DFT results

crystal  space group  functional  G [GPa]  Young's modulus [GPa]
BaNi<sub>2</sub>GeP  P4/nmm  r²SCAN  31  81